DFT results

1. Ba3Rh7B2 (R-3m): r2SCAN meta-GGA electrons per atom (filled shells, Ba 5p) 5.9, band centre from the Fermi level (filled shells, Ba 5p) -12.98 eV, electrons per atom (filled shells, Rh 4d) 8.4, band centre from the Fermi level (filled shells, Rh 4d) -2.01 eV, electrons per atom (filled shells, B 2p) 2.3, band centre from the Fermi level (filled shells, B 2p) -3.96 eV
2. AgZnGaSe3 (No. 8): r2SCAN+rVV10 hole mass (along b) 0.29 m_e, hole mass (along c) 2.0 m_e, hole mass (normal to the bc plane) 10 m_e
3. TaIr (No. 11): r2SCAN meta-GGA states at the Fermi level 0.57 per eV per atom
4. Ni9S8 (No. 225): r2SCAN + SOC spin magnetisation 0.22 T
5. GdTbZn2As2O2 (P4mm): r2SCAN meta-GGA (remark: 4f levels left out) theoretical least direct gap 1.47 eV
6. Y2MgRu2 (No. 71): r2SCAN meta-GGA volume 21.1 Å³/atom
7. Mn4Se3S2 (No. 12): r2SCAN meta-GGA energy of formation -0.88 eV/atom
8. ScPd2Zn (Fm-3m): r2SCAN meta-GGA absorption of a small sphere in water (400 to 700 nm) 25 μm²/μm³, absorption of a small sphere in water (700 to 1350 nm) 6.9 μm²/μm³
9. RbCrSnO4 (No. 6), 119Sn Mössbauer spectroscopy: r2SCAN meta-GGA isomer shift against CaSnO3 or SnO2 (Sn) 0.34 mm/s, quadrupole splitting (Sn) -0.82 mm/s, field gradient Vzz (Sn) 9.66 ×10²¹ V/m², field gradient's asymmetry (Sn) 0.40
10. NaInW2O8 (sodium indium tungstate) (No. 13): r2SCAN meta-GGA elastic constant (C46) -15.1 GPa
11. Ta2SnB (No. 194): r2SCAN meta-GGA shear modulus 77.9 GPa, Young's modulus 203 GPa, Poisson ratio 0.31, density 12.6 g/cm³, hydrostatic bulk modulus 173 GPa, universal anisotropy index 0.88
12. LaPdIn (No. 189): r2SCAN meta-GGA states at the Fermi level per eV per atom of its element (La 5d) 1.09, states at the Fermi level per eV per atom of its element (La 4f) 0.16, states at the Fermi level per eV per atom of its element (Pd 4d) 0.23, states at the Fermi level per eV per atom of its element (In 5s) 0.048, states at the Fermi level per eV per atom of its element (In 5p) 1.02
13. VF3 (vanadium(III) fluoride) (No. 88): r2SCAN+U electron density of states mass 3.5 m_e, effective density of conduction states at 300 K 1.6e+20 per cm³, distance to the next conduction band of its spin 0.19 eV, distance to the conduction bottom of the other spin 1.35 eV, hole mass 5.6 m_e, hole density of states mass 3.4 m_e
14. La2Pt5Si (Imm2): r2SCAN meta-GGA interband ε2 (0.5 eV) 31, interband ε2 (0.75 eV) 35, interband ε2 (1 eV) 35, interband ε2 (1.25 eV) 36, interband ε2 (1.5 eV) 26, interband ε2 (2 eV) 17
15. CdC10N2H8Br2 (Cmmm): r2SCAN+rVV10 shifted to the HSE06 gap refractive index at long wavelengths 1.86, electronic permittivity 3.47, refractive index at 589 nm 1.92, birefringence at long wavelengths 0.345, birefringence at 589 nm 0.407, Abbe number 18
16. PbCrPaO6 (No. 149): r2SCAN meta-GGA electrons per atom (filled shells, Pa 6d) 1.5, band centre from the valence band top (filled shells, Pa 6d) -4.21 eV, electrons per atom (filled shells, Pa 5f) 1.4, band centre from the valence band top (filled shells, Pa 5f) -2.94 eV, electrons per atom (filled shells, O 2p) 4.8, band centre from the valence band top (filled shells, O 2p) -3.27 eV
17. Cu2NiV3(PO4)6 (No. 1): r2SCAN+U elastic constant (C11) 180 GPa, elastic constant (C12) 125 GPa, elastic constant (C13) 89.9 GPa, elastic constant (C22) 196 GPa, elastic constant (C23) 100 GPa, elastic constant (C33) 207 GPa
18. CsCdInF6 (No. 74): r2SCAN meta-GGA field gradient Vzz (In) 6.54 ×10²¹ V/m², field gradient's asymmetry (In) 0.32, quadrupole coupling size (In) 122 MHz, highest NQR line (In) 20.2 MHz
19. ScZrSeS (No. 160): r2SCAN meta-GGA resistivity times mean free path along worst axis 15.4 ×10⁻¹⁶ Ω m²
20. BaAu4In2 (No. 139): r2SCAN meta-GGA unscreened plasma energy of free electrons 4.88 eV, least unscreened plasma energy over polarisations 4.66 eV, lowest plasmon 9.41 eV, plasmonic quality −ε1/ε2 at 633 nm 0.69, sunlight absorbed by an opaque piece 31 %, daylight through a 10 nm film 24 %
21. KSrYCl6 (No. 163): r2SCAN+rVV10 hole mass (in the ab plane) 15 m_e, hole mass (along c) 2.2 m_e
22. C10H10N12NiO2 (No. 14): r2SCAN+rVV10 other spins edge below the valence band top 0.41 eV, other spins edge above the conduction band bottom 0.03 eV
23. Tl3YbSe3 (No. 11): r2SCAN+rVV10 net moment 0.00 μB/atom
24. alpha-LuAlB4: r2SCAN meta-GGA width of hyperbolic range 0.07 eV, mean interband ε2 from 800 to 2500 nm 32